* h-BN (space group P63/mmc), vacancy of N next to interstitial H, at the measured lattice, charge +1, spin 1/2, about Cs symmetry, nucleus: B with 1 H at 1.22 Å and 2 N at 1.42 Å, 2.77 Å from the atom with the most spin: r2SCAN on HSE06 geometries (remark: this charge is never the stable one; in a test radical the isotropic part was over 25% off the all-electron value) ¹¹B Fermi contact term A_iso 88.3 MHz, A_dip(¹¹B) (A∥ = A_iso + 2A_dip) 9.58 MHz